Computed values

## H interstitial in amorphous InGaZnO4 (cooling rate 3 K/ps)
HSE06 (relaxed in HSE06) results
remark: a learned potential made the glass; not checked against measurements; the RPA puts such levels lower in energy; some of its traps are shallow in r2SCAN, and may ionise in a larger cell
standard deviation over samples of the transition level (+1/-1, between each charge's most stable site): 0.10 eV